DFT results

* gaseous CHF2CF2, name: 1,1,2,2-tetrafluoroethyl radical: r2SCAN-D4//ωB97X-D3(BJ) (remark: not checked against measurements) first vertical ionization energy 10.19 eV, electron affinity at the fixed neutral geometry 0.26 eV, vertical detachment energy of the anion 2.28 eV
* gaseous CoClBr2, name: dibromochlorocobalt: PBE0-D3(BJ)//ωB97X-D3(BJ) (remark: not checked against measurements) first vertical ionization energy 10.38 eV, adiabatic ionization potential with rearrangement of the cation 9.89 eV, adiabatic electron affinity EA_ad 4.30 eV
* gaseous Ti(tBu)Cl3, name: (tert-butyl)trichlorotitanium: B2GP-PLYP-D3(BJ)//ωB97X-D3(BJ) (remark: not checked against measurements) first vertical ionization energy 9.15 eV, electron affinity at the fixed neutral geometry 1.48 eV, adiabatic electron affinity EA_ad 2.00 eV, vertical detachment energy of the anion 2.37 eV
* gaseous SeH(NHMe), name: hydrido(methylamido)selenium: B2GP-PLYP-D3(BJ)//ωB97X-D3(BJ) (remark: not checked against measurements) first vertical ionization energy 9.07 eV, adiabatic IE 7.95 eV, adiabatic electron affinity EA_ad (anion fragments into a weakly bound complex) 0.34 eV, anion vertical detachment energy (anion consists of loosely bound fragments) 2.50 eV
* gaseous Al(NMe2), name: (dimethylamido)aluminium: B2GP-PLYP-D3(BJ)//ωB97X-D3(BJ) first vertical ionization energy 8.13 eV
* gaseous Hf(NH2), name: amidohafnium: ωB97M-V//ωB97X-D3(BJ) (remark: not checked against measurements; spin-contaminated) first vertical ionization energy 6.36 eV, adiabatic IE 6.25 eV
* gaseous Mo(NtBu)F2, name: (tert-butylimido)difluoromolybdenum: r2SCAN-D4//ωB97X-D3(BJ) (remark: not checked against measurements) first vertical ionization energy 8.12 eV, adiabatic IE 7.63 eV, electron affinity at the fixed neutral geometry 1.00 eV, adiabatic electron affinity EA_ad 1.10 eV, vertical detachment energy of the anion 1.14 eV
* gaseous HfCp(OMe)3, name: (cyclopentadienyl)trimethoxohafnium: B2GP-PLYP-D3(BJ)//ωB97X-D3(BJ) (remark: not checked against measurements) first vertical ionization energy 8.83 eV, adiabatic IE 8.05 eV
* gaseous SbO2(OH), name: hydroxodioxoantimony: CCSD(T)//ωB97X-D3(BJ) (remark: not checked against measurements) first vertical ionization energy 11.45 eV, adiabatic IE 10.94 eV, electron affinity at the fixed neutral geometry 1.51 eV, adiabatic electron affinity EA_ad 2.84 eV, vertical detachment energy of the anion 3.87 eV
* gaseous GeH3(OH), name: hydroxygermane: r2SCAN-D4//ωB97X-D3(BJ) (remark: not checked against measurements) first vertical ionization energy 10.69 eV, adiabatic IE 10.36 eV
* gaseous Mo(NMe2)2, name: bis(dimethylamido)molybdenum: r2SCAN-D4//ωB97X-D3(BJ) (remark: not checked against measurements) first vertical ionization energy 6.36 eV, adiabatic IE 5.69 eV, electron affinity at the fixed neutral geometry 0.17 eV, adiabatic electron affinity EA_ad 0.26 eV, vertical detachment energy of the anion 0.23 eV
* gaseous CHF=CF, name: 1,2-difluorovinyl radical: PBE0-D3(BJ)//ωB97X-D3(BJ) (remark: not checked against measurements) first vertical ionization energy 10.42 eV, electron affinity at the fixed neutral geometry 1.12 eV, vertical detachment energy of the anion 2.51 eV